Calculated properties

Within r2SCAN+D3(BJ), InGaSe2 (space group P3m1) (at 0.5 GPa) (remark: without LO-TO splitting) is found to have a highest optical phonon frequency at Γ of 273 cm^-1.

Within PET-OMAD-S (machine-learned potential), In3P2As (space group Pmn21, No. 31) (remark: without LO-TO splitting) is found to have a highest optical phonon frequency at Γ of 330 cm^-1.

Hf5Ga2C3 (space group R-3m, No. 166) (P = 4 GPa) was studied in DFT-PBEsol (remark: without LO-TO splitting), where its highest optical phonon frequency at Γ equals 641 cm^-1.

Cs2ZnSnTe4 (space group I-42m, No. 121) was studied in vdW-DF-C09 (remark: without LO-TO splitting), where its highest optical phonon frequency at Γ equals 200 cm^-1.

YAgSe2 (space group P2/m, No. 10) was studied in DFT-r2SCAN (remark: without LO-TO splitting), where its highest optical phonon frequency at Γ equals 208 cm^-1.

SrPbSn2O6 (space group R3, No. 146) was studied in DFT-r2SCAN (remark: without LO-TO splitting), where its highest optical phonon frequency at Γ equals 611 cm^-1.

Within DFT-HSE06, CSi3 (space group P-6m2, No. 187) ((0001) biaxial strain, ε = +0.75%) (remark: without LO-TO splitting) is found to have a highest optical phonon frequency at Γ of 792 cm^-1.

Cu2Ag5 (space group C2/m) (on the lattice of Pt2Ag5) was studied in DFT-PBEsol (remark: without LO-TO splitting), where its highest optical phonon frequency at Γ equals 164 cm^-1.